First-principles data

At the PET-OMAD-S (machine-learned potential) level, SrIn2H2 (P-3m1) shows a G$_H$ of 23.55 GPa, a VRH-averaged elastic modulus E of 58.77 GPa, an elastic stiffness c11 of 90.07 GPa, an elastic stiffness c12 of 41.98 GPa, an elastic stiffness c13 of 16.69 GPa and an elastic stiffness c33 of 47.41 GPa.
At the MACE-MPA-0+D3(BJ) (machine-learned potential) level, monoclinic Ga$_2$AlInSe$_6$ (Cm, monoclinic) shows a G$_H$ of 20.86 GPa, a VRH-averaged elastic modulus E of 55.57 GPa, a Poisson's ratio from the Hill-averaged bulk and shear moduli of 0.332, a longitudinal sound velocity v$_l$ (polycrystalline) of 3.943 km/s, a S-wave velocity of the polycrystalline material of 1.976 km/s and a Debye temperature from elastic constants of 230.5 K.
At the PET-MAD-S 1.6 (machine-learned potential) level, K$_2$Na$_2$MgZn$_3$P$_4$ (Fmm2, #42) shows a G$_H$ of 21.77 GPa, a VRH-averaged elastic modulus E of 52.60 GPa, a maximum zone-centre phonon frequency ω$_{max}$ of the modelled cell of 346.7 1/cm, an energy relative to the composition-weighted average of KNaMg$_2$P$_2$ and KNaZn$_2$P$_2$ in their P4mm forms of -2.61 meV/atom, a Poisson's ratio from the Hill-averaged bulk and shear moduli of 0.208 and a longitudinal sound velocity v$_l$ (polycrystalline) of 4.431 km/s.
At the PBEsol level, Ba$_3$Mg$_2$As$_4$ (C2/m, #12) shows a G$_H$ of 27.25 GPa, a VRH-averaged elastic modulus E of 67.54 GPa, a Poisson's ratio from the Hill-averaged bulk and shear moduli of 0.239, a longitudinal sound velocity v$_l$ (polycrystalline) of 4.031 km/s, a S-wave velocity of the polycrystalline material of 2.361 km/s and a Debye temperature from elastic constants of 254.6 K.
According to SevenNet-l3i5 (machine-learned potential), Mg6AgSn (P4/mmm) has a G$_H$ of 10.50 GPa, a VRH-averaged elastic modulus E of 29.18 GPa, an elastic stiffness c11 of 58.14 GPa, an elastic stiffness c12 of 38.28 GPa, an elastic stiffness c13 of 37.45 GPa and an elastic stiffness c33 of 55.23 GPa.
At the SevenNet-0 (machine-learned potential) level, HgCd4Se2Te3 (R3m) shows a G$_H$ of 9.87 GPa, a VRH-averaged elastic modulus E of 27.16 GPa, an elastic stiffness c11 of 50.42 GPa, an elastic stiffness c12 of 29.15 GPa, an elastic stiffness c13 of 27.65 GPa and an elastic stiffness c33 of 57.28 GPa.
At the PBEsol level, NaIBr$_6$ (R-3, #148) shows a G$_H$ of 5.13 GPa, a VRH-averaged elastic modulus E of 13.55 GPa, an elastic stiffness c11 of 21.14 GPa, an elastic stiffness c12 of 8.26 GPa and an elastic stiffness c13 of 8.09 GPa.
At the Stillinger-Weber (force field) level, Cd$_5$HgTe$_6$ (P31m, #157) shows a G$_H$ of 18.95 GPa, a VRH-averaged elastic modulus E of 49.50 GPa, an elastic stiffness c11 of 69.16 GPa, an elastic stiffness c12 of 30.95 GPa, an elastic stiffness c13 of 27.60 GPa and an elastic stiffness c33 of 72.53 GPa.